polar orthorhombic (Pca21) ZrO2 with La on 6.25% of the cation sites and compensating vacancies on 1.56% of the O sites ((001) film at -3% biaxial strain, one quasi-random Zr30La2O63 cell, uniform polarization reversal with oxygen crossing the cation planes, through Pbcm) was studied in r2SCAN+rVV10 (remark: this method missed its lab check; real films switch at far lower fields), where its intrinsic coercive field from max. dE/dP along the path, forward switching equals 16.5 MV/cm and its backward intrinsic coercive field (maximum-slope estimate from the switching path) equals 17.3 MV/cm.
polar orthorhombic (Pca21) Hf0.5Zr0.5O2 with Sc on 12.5% of the cation sites and Mo on 6.25% of the cation sites (stress-free, one quasi-random Hf13Zr13Sc4Mo2O64 cell, uniform polarization reversal with oxygen crossing the cation planes, through Pbcm) was studied in r²SCAN (remark: the same calculation in r2SCAN+rVV10 missed its lab check; real films switch at far lower fields), where its intrinsic coercive field from max. dE/dP along the path, forward switching equals 17.5 MV/cm and its backward intrinsic coercive field (maximum-slope estimate from the switching path) equals 17.2 MV/cm.
Sn-alloyed polar Pca2₁ HfO2 with Sn on 6.25% of cation sites ((111) film, +2% biaxial strain, Hf30Sn2O64 SQS cell, homogeneous polarization switching via the tetragonal phase) was studied in r²SCAN (remark: the same calculation in r2SCAN+rVV10 missed its lab check; the tetragonal structure is distorted; real films switch at far lower fields), where its intrinsic coercive field from max. dE/dP along the path, forward switching equals 11.6 MV/cm and its backward intrinsic coercive field (maximum-slope estimate from the switching path) equals 18.8 MV/cm.
Within r²SCAN, ZrO2:Ga (Pca2₁, 6.25% cation-site substitution, 1.56% of O sites vacant for charge balance) (uniform switching with polar-spacer interchange, (111) film, ε_biax = 0%, one quasirandom Zr30Ga2O63 cell) (remark: the same calculation in r2SCAN+rVV10 missed its lab check; real films switch at far lower fields) is found to have an intrinsic coercive field from max. dE/dP along the path, forward switching of 4.5 MV/cm and a backward intrinsic coercive field (maximum-slope estimate from the switching path) of 3.0 MV/cm.
Within r2SCAN+rVV10, wurtzite ZnO with 25% Ca on the cation sublattice ((0001) film, 0% biaxial strain, Zn36Ca12O48 SQS cell, homogeneous polarization switching via the h-BN-like structure) (remark: this method missed its lab check; real films switch at far lower fields) is found to have an intrinsic coercive field from max. dE/dP along the path, forward switching of 20.7 MV/cm and a backward intrinsic coercive field (maximum-slope estimate from the switching path) of 19.5 MV/cm.
wurtzite-structure AlN containing 8.33 at.% magnesium and 8.33 at.% silicon relative to total cations ((0001) film, -3% biaxial strain, Al40Mg4Si4N48 SQS cell, homogeneous polarization switching via the h-BN-like structure) was studied in LDA (remark: the same calculation in r2SCAN+rVV10 missed its lab check; real films switch at far lower fields), where its intrinsic coercive field from max. dE/dP along the path, forward switching equals 51.0 MV/cm and its backward intrinsic coercive field (maximum-slope estimate from the switching path) equals 49.8 MV/cm.
Within r²SCAN, polar orthorhombic ZrO2 (space group Pca2_1) with 6.25% of the cations replaced by La and 6.25% by Nb ((001) film, 0% biaxial strain, Zr28La2Nb2O64 SQS cell, homogeneous polarization switching via the tetragonal phase) (remark: the same calculation in r2SCAN+rVV10 missed its lab check; real films switch at far lower fields) is found to have an intrinsic coercive field from max. dE/dP along the path, forward switching of 6.9 MV/cm and a backward intrinsic coercive field (maximum-slope estimate from the switching path) of 6.2 MV/cm.
Within LDA, La,Sc-codoped polar orthorhombic (Pca2_1) ZrO2 with La on 3.12% and Sc on 3.12% of the cation sites and compensating vacancies on 1.56% of the O sites (stress-free, one SQS (Zr30LaScO63), homogeneous switching, polar layers become spacers and spacers become polar) (remark: the same calculation in r2SCAN+rVV10 missed its lab check; real films switch at far lower fields) is found to have an intrinsic coercive field from max. dE/dP along the path, forward switching of 7.9 MV/cm and a backward intrinsic coercive field (maximum-slope estimate from the switching path) of 6.4 MV/cm.